Q: What does r2SCAN meta-GGA give for the (001) surface of NaCl-type ytterbium monotelluride (6.2 Å thick film)?
A: The film thickness (nucleus to nucleus) is 3.464 Å.

Task: estimate the DFT (PBEsol) result for the (11-20) surface of TaWN2 [P3m1] (6.1 Å film).
Answer: film thickness (nucleus to nucleus) 4.937 Å

Q: What does DFT (PBE) give for the (11-20) surface of calcium nitride hydride (Ca2NH) [P-3m1, No. 164] (7.0 Å thick film)?
A: The film thickness (nucleus to nucleus) is 5.126 Å and the minimum interatomic distance is 2.203 Å.

Q: What does DFT (PBE) give for the (101) surface of Li2PdH4 (lithium palladium hydride) [I4/mmm, No. 139] (3.7 Å thick film)?
A: The film thickness (nucleus to nucleus) is 1.800 Å and the minimum interatomic distance is 1.650 Å.

Task: estimate the DFT (PBEsol) result for the (11-20) surface of Fe-Co compound FeCo2 [P-6m2, No. 187] (7.3 Å thick film) (remark: doubtful: the cells may differ in a second way, such as a distortion that only some of them made, so their differences needn't come from the stated change).
Answer: film thickness (nucleus to nucleus) 6.443 Å

Q: What does DFT (PBE) give for the (001) surface of nickel hydride (NiH) [Fm-3m, No. 225] (9.3 Å thick film)?
A: The film thickness (nucleus to nucleus) is 7.786 Å and the minimum interatomic distance is 1.774 Å.

Task: estimate the DFT (PBEsol) result for the (110) surface of calcium hydride (CaH2) [Fm-3m, No. 225] (5.7 Å thick film).
Answer: film thickness (nucleus to nucleus) 3.786 Å and minimum interatomic distance 2.228 Å

Q: What does DFT (PBE) give for the (100) surface of VCo2NiSi2 (vanadium cobalt nickel silicide) [Pmn2_1, No. 31] (7.3 Å thick film) (remark: doubtful)?
A: The film thickness (nucleus to nucleus) is 6.115 Å.

Task: estimate the DFT (PBEsol) result for the (11-20) surface of alpha-aluminium hydride (6.6 Å thick film).
Answer: film thickness (nucleus to nucleus) 6.559 Å and minimum interatomic distance 1.603 Å

Q: What does DFT (PBEsol) give for the (10-10) surface of Li2HCl [R-3m, No. 166] (3.8 Å thick film)?
A: The film thickness (nucleus to nucleus) is 3.535 Å and the minimum interatomic distance is 1.876 Å.

Task: estimate the DFT (PBE) result for the (010) surface of VCrH (vanadium chromium hydride) [Cm, No. 8] (4.3 Å thick film) (remark: doubtful).
Answer: film thickness (nucleus to nucleus) 2.728 Å and minimum interatomic distance 1.779 Å

Task: estimate the DFT (PBEsol) result for the (11-20) surface of Si2CGe [R3m, No. 160] (10.1 Å thick film).
Answer: film thickness (nucleus to nucleus) 10.20 Å and minimum interatomic distance 1.827 Å

Q: What does DFT (PBE) give for the (110) surface of calcium hydride fluoride (CaHF) [F-43m, No. 216] (9.7 Å thick film)?
A: The film thickness (nucleus to nucleus) is 7.884 Å and the minimum interatomic distance is 2.240 Å.

Q: What does r2SCAN meta-GGA give for the (111) surface of Na2PtH6 (sodium platinum hydride) [Fm-3m, No. 225] (12.5 Å thick film)?
A: The film thickness (nucleus to nucleus) is 10.32 Å and the minimum interatomic distance is 1.635 Å.

Q: What does r2SCAN meta-GGA give for the (0001) surface of Li-Ga compound Li3Ga2 [R-3m, No. 166] (4.6 Å thick film)?
A: The film thickness (nucleus to nucleus) is 3.961 Å.

Q: What does r2SCAN meta-GGA give for the (010) surface of Ti-Co-Ni-Al compound TiCoNi2Al2 [Amm2, No. 38] (6.1 Å thick film) (remark: doubtful: the cell's symmetry or starting geometry may have kept it from a lower structure)?
A: The film thickness (nucleus to nucleus) is 4.289 Å.

Task: estimate the DFT (PBE) result for the (101) surface of ordered Sr0.5Ba0.5H2 [P4/mmm, No. 123] (10.6 Å thick film).
Answer: film thickness (nucleus to nucleus) 8.689 Å and minimum interatomic distance 2.522 Å

Q: What does DFT (PBEsol) give for the (11-20) surface of silver hydrogen fluoride (AgHF2) [R-3m, No. 166] (5.5 Å thick film)?
A: The film thickness (nucleus to nucleus) is 3.570 Å and the minimum interatomic distance is 1.138 Å.

Q: What does DFT (PBEsol) give for the (100) surface of tetragonal strontium titanium oxide [I4/mcm, No. 140] (8.2 Å thick film)?
A: The film thickness (nucleus to nucleus) is 7.507 Å and the minimum interatomic distance is 1.755 Å.

Task: estimate the DFT (PBE) result for the (11-20) surface of Cs3HBr2 [P-6m2] (9.8 Å film).
Answer: film thickness (nucleus to nucleus) 7.532 Å and minimum interatomic distance 3.032 Å

Q: What does DFT (PBE) give for the (11-20) surface of sodium yttrium fluoride (NaYF4) [R-3m, No. 166] (7.9 Å thick film) (remark: doubtful)?
A: The film thickness (nucleus to nucleus) is 6.136 Å.

Task: estimate the r2SCAN meta-GGA result for the (001) surface of B1 lithium hydride (22.1 Å thick film).
Answer: film thickness (nucleus to nucleus) 20.22 Å

Q: What does DFT (PBEsol) give for the (10-10) surface of CuH [P63mc] (9.8 Å film)?
A: The film thickness (nucleus to nucleus) is 8.520 Å and the minimum interatomic distance is 1.647 Å.

Q: What does DFT (PBEsol) give for the (11-20) surface of ZrSiC2 [P63mc] (4.9 Å film)?
A: The film thickness (nucleus to nucleus) is 3.528 Å.

Task: estimate the DFT (PBEsol) result for the (11-20) surface of Ba2HF3 [R3m, No. 160] (4.4 Å thick film).
Answer: film thickness (nucleus to nucleus) 2.246 Å and minimum interatomic distance 2.503 Å

Task: estimate the DFT (PBEsol) result for the (110) surface of CsKMnH6 (cesium potassium manganese hydride) [F-43m, No. 216] (12.0 Å thick film).
Answer: film thickness (nucleus to nucleus) 10.88 Å and minimum interatomic distance 1.633 Å

Q: What does DFT (PBEsol) give for the (010) surface of monoclinic NaOH [P21/m] (6.7 Å film)?
A: The film thickness (nucleus to nucleus) is 5.891 Å and the minimum interatomic distance is 0.975 Å.

Q: What does DFT (PBE) give for the (001) surface of Na3HF2 [C2/m] (12.7 Å film)?
A: The film thickness (nucleus to nucleus) is 11.74 Å and the minimum interatomic distance is 2.223 Å.

Task: estimate the DFT (PBEsol) result for the (100) surface of BaHCl [P4/nmm] (6.5 Å film).
Answer: film thickness (nucleus to nucleus) 4.422 Å and minimum interatomic distance 2.501 Å

Q: What does r2SCAN meta-GGA give for the (001) surface of Li4NH [I41/a] (12.3 Å film)?
A: The film thickness (nucleus to nucleus) is 11.55 Å and the minimum interatomic distance is 1.846 Å.

Q: What does DFT (PBEsol) give for the (100) surface of potassium tetrafluorogallate (KGaF4) [I-4m2, No. 119] (11.2 Å thick film)?
A: The film thickness (nucleus to nucleus) is 10.03 Å.

Q: What does DFT (PBEsol) give for the (0001) surface of C40 tantalum digermanide (11.2 Å thick film)?
A: The film thickness (nucleus to nucleus) is 9.380 Å.